Computed values

Σ13(431)[-111] symmetric tilt GB in fcc Ir by r2SCAN (remark: this method missed its lab check) -> grain boundary energy per unit area 1.851 J m-2, excess volume per unit area 0.34 Å
(10-12)[1-210] symmetric tilt grain boundary in hcp Ru by r2SCAN (remark: this method missed its lab check) -> grain boundary energy per unit area 0.970 J m-2, excess volume per unit area 0.08 Å
asymmetric 52.2° grain boundary (3 -4 0)/(2 -11 10) (Σ75) in fluorite CoSi2 by PBEsol (remark: not checked against measurements) -> grain boundary energy per unit area 1.29 J m-2
Σ35 (513)[11-2] symmetric tilt grain boundary in CsCl-type RuAl by r2SCAN (remark: not checked against measurements) -> grain boundary energy per unit area 1.788 J m-2, excess volume per unit area 0.37 Å
symmetrical Σ5 (210) tilt boundary about [001] in fcc rhodium by RPBE (remark: the same calculation in r2SCAN missed its lab check) -> grain boundary energy per unit area 1.318 J m-2
Σ27 (115)[1-10] symmetric tilt grain boundary in CsCl-type NiAl by RPBE (remark: not checked against measurements) -> grain boundary energy per unit area 0.979 J m-2
Σ13 (31-40) twin boundary in WC-type MoP by RPBE (remark: not checked against measurements) -> grain boundary energy per unit area 1.099 J m-2
Σ67 (776)[1-10] symmetric tilt grain boundary in bcc Ta by r2SCAN (remark: this method missed its lab check; may depend on the cell's size) -> grain boundary energy per unit area 1.45 J m-2, excess volume per unit area 0.17 Å
Σ11 [1-10] (554)_1/(-1-18)_2 asymmetric tilt boundary in an fcc Al bicrystal by PBEsol (remark: the same calculation in r2SCAN missed its lab check) -> grain boundary energy per unit area 0.397 J m-2
rutile SnO<sub>2</sub> (302)[010] symmetric tilt grain boundary by r2SCAN (remark: not checked against measurements; a lower structure may exist) -> grain boundary energy per unit area 1.882 J m-2, excess volume per unit area 0.15 Å
Σ31 (651)[-111] symmetric tilt grain boundary in bcc Mo by r2SCAN (remark: this method missed its lab check) -> grain boundary energy per unit area 1.801 J m-2, excess volume per unit area 0.21 Å
asymmetric 27.8° grain boundary (2 -8 7)/(-10 4 1) (Σ13) in bcc W by r2SCAN (remark: not checked against measurements) -> grain boundary energy per unit area 2.85 J m-2
Σ57 (227)[1-10] symmetric tilt grain boundary in CsCl-type IrAl by PBEsol (remark: not checked against measurements) -> grain boundary energy per unit area 1.464 J m-2
the Σ17 (410)[001] symmetric tilt grain boundary in rock-salt HfN by PBEsol (remark: not checked against measurements) -> grain boundary energy per unit area 2.307 J m-2
the Σ9 (111)/(-1-15)[1-10] asymmetric tilt grain boundary in fcc Cu by r2SCAN (remark: this method missed its lab check; a lower structure may exist) -> grain boundary energy per unit area 0.731 J m-2, excess volume per unit area 0.14 Å
(111) twin boundary of monoclinic ZrO<sub>2</sub> by r2SCAN (remark: not checked against measurements) -> grain boundary energy per unit area 0.974 J m-2, excess volume per unit area 0.11 Å